First-principles data

At the r²SCAN level, the (010) WPt2Ge3 surface (space group #26) (slab thickness = 9.3 Å) shows a near-Fermi-level density of states (DOS, window half-width ≈ 0.2 eV) of 0.620 states/eV per atom.
According to LDA, a neutral Al-on-Co antisite in Co2AlGe (space group P4/mmm) (32-atom cell, from the pure elements) (remark: doubtful: it includes the strain energy of another functional's geometry) has an E_form of 1.87 eV.
At the PBEsol level, HfAuAl (space group #187) shows a Θ_D (elastic) of 307.4 K.
At the vdW-DF3-opt2 level, Ba2CuO3 (space group #71) shows a near-Fermi-level density of states (DOS, window half-width ≈ 0.4 eV) of 0.127 states/eV per atom.
At the rVV10 level, a neutral F monovacancy (site 3 of 3) in chromium(V) fluoride (CrF5) (space group #15) (36-atom supercell, Cr-rich conditions) shows an E_form of -1.52 eV.
According to HSE06, a neutral Sc monovacancy in ScPt2Zn (space group #139) (relative to the pure elements, supercell of 32 atoms) (remark: doubtful: it includes the strain energy of another functional's geometry) has an E_form of 3.71 eV.
At the HSE06 level, Pb6S2TeSe3 (space group #5) shows a formation energy of -0.55 eV atom⁻¹.
According to r²SCAN, a (100)-oriented film of ordered W0.75Mo0.25C (~7 Å slab cut parallel to the {11-20} planes of the hexagonal parent structure) (remark: doubtful) has a near-Fermi-level density of states (DOS, window half-width ≈ 0.2 eV) of 0.340 states/eV per atom.
According to r²SCAN, Ni2AlSiGe2 (space group P1) has a volume per atom of 13.8 A^3/atom.
At the PET-OMAD-S (machine-learned potential) level, Cs4BeAsP (space group #160) shows an incompressibility of 15 GPa.
According to HSE12, the (110) surface of GeTe2 (space group I-42d) (10.3 Å film) has a computed band gap E_g of 1.02 eV. Experimentally, GeTe2 (cubic) has an optical gap of 0.7 eV (film, annealed at 200 °C, crystallised, some Te-Te bonds, Tauc plot).
According to r²SCAN, the (100) B19 MoRh surface (slab thickness = 8.8 Å) has a near-Fermi-level density of states (DOS, window half-width ≈ 0.2 eV) of 0.841 states/eV per atom.
According to PBEsol, ordered In0.5Al0.5As0.25Sb0.75 (space group #1) (remark: without LO-TO splitting) has a maximum zone-center phonon frequency (no LO-TO splitting) of 316 cm⁻¹.
According to PBEsol, Co6CuAg (space group #25) has a near-Fermi-level density of states (DOS, window half-width ≈ 0.4 eV) of 1.039 states/eV per atom, a DOS spin polarization near E_F of -69.15 %, an arithmetic mean of the Voigt and Reuss shear moduli of 79.37 GPa, a Young's modulus (Voigt–Reuss–Hill average) of 210.5 GPa, a largest normal-mode wavenumber at the simulation cell's Brillouin-zone center of 279.6 cm⁻¹ and a highest spin moment of any atom of 1.778 μB.
At the PET-OMAD-S (machine-learned potential) level, Pd2Au4InSn7 (space group #1) shows an incompressibility of 75 GPa.
According to PET-OMat-S (machine-learned potential), Pb replacing Zr in CdI2-type zirconium(IV) telluride (on 1 of 9 sublattice sites) (remark: doubtful: it includes the strain energy of another functional's geometry) has a substitutional energy of 2.77 eV.